1. PdFe2Pt4Ni5 [Pmm2]: LDA magnetization M 0.9 μB/atom
2. Na2MnSnTe4 [Cm], +3.6% shear strain between [010] and [100]: MACE-MPA-0 (machine-learned potential) E(ε) − E(0) 0.759 meV/atom, shear component of the stress tensor 0.220 GPa
3. Ba₃ZrSn₂O₉ [P-3m1]: SevenNet-l3i5 (machine-learned potential) incompressibility 145 GPa
4. In₅GaTe₂Se₄ [P3m1], (0001) in-plane biaxial strain of +3.6%: HSE06@PBE (remark: doubtful: the gap is so narrow that the bands may be crossed or inverted) computed smallest valence-to-conduction band gap at the same k-point 0.142 eV
5. copper(II) fluoride, 2D slab: PBE+U magnetization M 0.3 μB/atom
6. HgHfNSb [P3m1]: MS2 (remark: doubtful) electronic DOS in a window of about ±0.2 eV centered on the Fermi energy 0.167 states/eV per atom
7. Ga2Ge2Se2S3 [P3m1], on the lattice of Sc2Ge2Se2S3: HSE06 (remark: doubtful: the step to a band edge, which was taken from another method's bands, may not hold here) computed energy gap 0.2 eV
8. In₃PAs₂ [I-4m2]: GFN1-xTB (tight binding) single-crystal elastic constant C44 21.47 GPa, Voigt-Reuss-Hill Poisson ratio ν_VRH 0.366, hardness (Vickers, empirical estimate) 2.548 GPa, isotropic aggregate V_P 3.887 km/s, isotropic aggregate V_S 1.788 km/s, θ_D from the mean sound velocity 198.6 K